Simulation summary

- Cr1 P1 Ru1 [Pnma, orthorhombic]: hybrid DFT (HSE06) computed minimum direct band gap 0.50 eV
- Ag2 Ge2 Ru1 S5 [P2₁, monoclinic]: r2SCAN+rVV10 heat of formation -0.31 eV per atom